Task: estimate the PET-OMat-S (machine-learned potential) result for orthorhombic TiWAs<sub>2</sub> (Imm2, orthorhombic).
Answer: lowest optical-branch frequency at the BZ center (negative for an imaginary mode) 138.3 cm-1

Task: estimate the EAM (force field) result for orthorhombic ordered W<sub>0.5</sub>Mo<sub>0.5</sub> (Cmmm, orthorhombic) (biaxial ε<sub>∥</sub> = +1.5%, (010) plane).
Answer: lowest optical-branch frequency at the BZ center (negative for an imaginary mode) 140.2 cm-1

Q: What does PET-OMAD-S (machine-learned potential) give for Ge4Sn2S4TeSe (Amm2)?
A: The lowest optical-branch frequency at the BZ center (negative for an imaginary mode) is -141.6 cm-1.

Q: What does GFN1-xTB (tight binding) give for tetragonal ordered InP<sub>0.5</sub>As<sub>0.25</sub>Sb<sub>0.25</sub> (P-4m2, tetragonal) (under an applied pressure of 2 GPa)?
A: The lowest optical-branch frequency at the BZ center (negative for an imaginary mode) is -32.98 cm-1.

Q: What does PET-OMat-S (machine-learned potential) give for half-Heusler HfNiSi (biaxial ε<sub>∥</sub> = -0.75%, (001) plane)?
A: The lowest optical-branch frequency at the BZ center (negative for an imaginary mode) is 244.0 cm-1.

Q: What does SevenNet-l3i5 (machine-learned potential) give for hexagonal Na<sub>2</sub>LiBiO<sub>4</sub> (P-6m2, hexagonal)?
A: The lowest optical-branch frequency at the BZ center (negative for an imaginary mode) is 69.42 cm-1.

Task: estimate the GFN1-xTB (tight binding) result for γ-copper(I) bromide (+0.8% [110] uniaxial strain).
Answer: lowest optical-branch frequency at the BZ center (negative for an imaginary mode) 167.0 cm-1

Task: estimate the SevenNet-l3i5 (machine-learned potential) result for rhombohedral Zr<sub>5</sub>AlSiC<sub>3</sub> (R3m, rhombohedral).
Answer: lowest optical-branch frequency at the BZ center (negative for an imaginary mode) 63.34 cm-1

Task: estimate the DFT (PBE) result for orthorhombic ordered PbHf<sub>0.5</sub>Ti<sub>0.5</sub>O<sub>3</sub> (Pmm2, orthorhombic).
Answer: lowest optical-branch frequency at the BZ center (negative for an imaginary mode) -45.45 cm-1, mean high-frequency relative permittivity 6.290 and isotropically averaged refractive index n(λ → ∞) 2.508

Q: What does DFT (LDA) give for a sheet of MoS<sub>2</sub> (molybdenum disulfide) (strained +1.5% along both in-plane axes)?
A: The lowest optical-branch frequency at the BZ center (negative for an imaginary mode) is 284.9 cm-1.

Task: estimate the PET-MAD-S 1.6 (machine-learned potential) result for YIn4N5 (R-3m).
Answer: lowest optical-branch frequency at the BZ center (negative for an imaginary mode) 73.92 cm-1

Task: estimate the DFT (PBEsol) result for hexagonal WN (tungsten mononitride) (P6<sub>3</sub>mc, hexagonal).
Answer: lowest optical-branch frequency at the BZ center (negative for an imaginary mode) 83.63 cm-1

Q: What does DFT (PBE) give for tetragonal ordered YAl<sub>0.5</sub>In<sub>0.5</sub>N<sub>2</sub> (I-4m2, tetragonal)?
A: The lowest optical-branch frequency at the BZ center (negative for an imaginary mode) is -283.5 cm-1, the mean high-frequency relative permittivity is 8.472 and the isotropically averaged refractive index n(λ → ∞) is 2.911.

Q: What does rev-vdW-DF2 give for graphite (carbon) (P6<sub>3</sub>/mmc, hexagonal) (biaxial ε<sub>∥</sub> = -1%, (0001) plane)?
A: The lowest optical-branch frequency at the BZ center (negative for an imaginary mode) is 47.40 cm-1.

Q: What does PET-OMat-S (machine-learned potential) give for Mo3Ru6Co (P3m1)?
A: The lowest optical-branch frequency at the BZ center (negative for an imaginary mode) is 20.78 cm-1.

Task: estimate the DFT (PBEsol) result for trigonal PdPtTe<sub>2</sub> (P-3m1, trigonal).
Answer: lowest optical-branch frequency at the BZ center (negative for an imaginary mode) 56.85 cm-1

Q: What does PET-OMAD-S (machine-learned potential) give for trigonal Al<sub>3</sub>PAsSb (P3m1, trigonal) (+0.75% shear, axes [0001] and [11-20])?
A: The lowest optical-branch frequency at the BZ center (negative for an imaginary mode) is 51.78 cm-1.

Q: What does rigid-ion Morse (force field) give for Mg2TiO4 (P-3m1) (on the lattice of Mg2SiO4)?
A: The lowest optical-branch frequency at the BZ center (negative for an imaginary mode) is 38.24 cm-1.

Task: estimate the DFT (PBEsol) result for GeSi2N4 (Imma) (+2.25% shear strain between [010] and [001]).
Answer: lowest optical-branch frequency at the BZ center (negative for an imaginary mode) 171.4 cm-1, mean high-frequency relative permittivity 5.811 and isotropically averaged refractive index n(λ → ∞) 2.411

Q: What does DFT (PBE) give for rhombohedral ZnCO<sub>3</sub> (zinc carbonate) (R-3c, rhombohedral) (lattice fixed to that of CdCO<sub>3</sub>)?
A: The lowest optical-branch frequency at the BZ center (negative for an imaginary mode) is -91.02 cm-1, the mean high-frequency relative permittivity is 3.546, the isotropically averaged refractive index n(λ → ∞) is 1.883 and the birefringence (n<sub>e</sub> − n<sub>o</sub>) is -0.289.
In the lab, unstrained ZnCO3 (smithsonite, R-3c) shows a refractive index of 1.73 (single crystal, at 589 nm, mean of the principal indices) and a size of the birefringence of 0.23 (at 589 nm).

Task: estimate the DFT (PBEsol) result for tetrataenite (NiFe) (under an applied pressure of 6 GPa).
Answer: lowest optical-branch frequency at the BZ center (negative for an imaginary mode) 222.1 cm-1

Q: What does vdW-DF-cx give for 2H-silver?
A: The lowest optical-branch frequency at the BZ center (negative for an imaginary mode) is 75.11 cm-1.

Q: What does GFN1-xTB (tight binding) give for trigonal GeSi<sub>2</sub> (P-3m1, trigonal)?
A: The lowest optical-branch frequency at the BZ center (negative for an imaginary mode) is 60.65 cm-1.

Task: estimate the DFT (r2SCAN) result for wurtzite GaAs (P63mc) (at 2 GPa).
Answer: lowest optical-branch frequency at the BZ center (negative for an imaginary mode) 58.24 cm-1